Within r2SCAN+rVV10, the CuZn (110)–AlF3 (11−20) interface is found to have an interfacial spacing d of 2.70 angstrom.
Within r2SCAN+rVV10, the Sb (0001)–CdF2 (110) interface is found to have an interfacial spacing d of 2.48 angstrom.
the Ir (001)–rutile-type TiO2 (110) interface was studied in r2SCAN+rVV10, where its interfacial spacing d equals 1.76 angstrom.
the Au (111)–Zr-terminated CaZrO3 (010) interface was studied in r2SCAN+rVV10, where its interfacial spacing d equals 2.36 angstrom.
Co(0001) on Ta2C(01−11) (anti-CdI2 structure) was studied in r2SCAN+rVV10, where its interfacial spacing d equals 2.06 angstrom.
the Ag (111)–Mo2C (101) interface was studied in r2SCAN+rVV10, where its interfacial spacing d equals 2.05 angstrom.
Within r2SCAN+rVV10, RuAl(110) on AlF3(01−12) (rhombohedral trifluoride structure) is found to have an interfacial spacing d of 2.15 angstrom.
Within r2SCAN+rVV10, the Bi (0001)–polar orthorhombic hafnia-type HfO2 (100) interface is found to have an interfacial spacing d of 2.42 angstrom.
the In (101)–SrMoO4 (001) interface was studied in r2SCAN+rVV10, where its interfacial spacing d equals 2.73 angstrom.
Pt3Sn(111) on Mg-ended KMgF3(001) (cubic perovskite structure) was studied in r2SCAN+rVV10, where its interfacial spacing d equals 2.63 angstrom.
Within r2SCAN+rVV10, the Os (0001)–HfC (110) interface is found to have an interfacial spacing d of 1.60 angstrom.
Within r2SCAN+rVV10, the Sn (100)–SrO-terminated SrTiO3 (001) interface is found to have an interfacial spacing d of 2.80 angstrom.
Within r2SCAN+rVV10, the Bi (0001)–Ti-terminated PbTiO3 (100) interface is found to have an interfacial spacing d of 2.89 angstrom.
Within r2SCAN+rVV10, the TiN (001)–OsB2 (110) interface is found to have an interfacial spacing d of 1.69 angstrom.
Within r2SCAN+rVV10, the Sn (100)–Li2SiO3 (100) interface is found to have an interfacial spacing d of 2.93 angstrom.
the Pd (111)–Sc2O3 (110) interface was studied in r2SCAN+rVV10, where its interfacial spacing d equals 1.96 angstrom.